r2SCAN+rVV10 gives a loss peak (mostly the O-H stretch of hydrogen-bonded OH bonded to two Zr) in the infrared difference spectrum (after less before, reacting groups only, field normal to the surface, 20 cm-1 line width) of the step O-HfCl3* + H2O → O-HfCl2(OH)* + HCl (earlier: HfCl4 binds at O-H and loses Cl as HCl) on ZrO2(-111) (monoclinic, hydroxylated, 4.5 bridging OH/nm²) (cell area 1.3 nm²) (remark: such values missed their lab check in r2SCAN+rVV10; the product may have lower forms) a harmonic vibrational wavenumber ν̃ of 3635 1/cm.
rev-vdW-DF2 predicts that the band of the symmetric C-H stretch of CH3 bonded to C (one mode per cell) at the reacting site before the step O-H* + O-Ru(EtCp)* → (O)2Ru* + EtCpH (earlier: Ru(EtCp)(dmpd) binds at O-H and loses dmpd as Hdmpd; dmpd = 2,4-dimethylpentadienyl) on SiO2 (amorphous, surface OH: 4.1 nm⁻²) (cell area 1.5 nm²) (remark: such values missed their lab check in r2SCAN+rVV10; one small patch, and a learned potential made the glass) has a harmonic vibrational wavenumber ν̃ of 2937 1/cm.